Computed values

Compound	System	Method	Remark	Result
GeO2 on (001)-oriented Ge	interstitial H (charge +1; 7.3 Å into the Ge from the interface; nearest its centre are H at 0.0 Å, Ge at 1.7 Å and Ge at 1.7 Å) in a stack	PBEsol on HSE06 geometries	atoms' shifts narrowly missed their lab check; one small model of the interface	average initial-state Ge 2p BE shift due to the defect for 2 atoms 4.2 Å from its center 0.22 eV; defect-induced Ge 2p BE shift in the initial-state approximation (one atom, 4.3 Å from the defect center) 0.22 eV
pseudomorphic Si0.5Ge0.5 on Si(001)	Si vacancy (charge -1; spin moment 1 μB; 3.5 Å into the Si0.5Ge0.5 from the interface; nearest its centre are Si at 2.0 Å, Ge at 2.0 Å and Ge at 2.1 Å) in a stack	PBEsol on HSE06 geometries	atoms' shifts narrowly missed their lab check; one small model of the interface	average initial-state Ge 2p BE shift due to the defect for 2 atoms 3.9 Å from its center -0.23 eV; defect-induced Ge 2p BE shift in the initial-state approximation (one atom, 4.4 Å from the defect center) -0.20 eV